Computed values

## In2Te5, sheet
r2SCAN+D3(BJ) results
ionization potential: 5.18 eV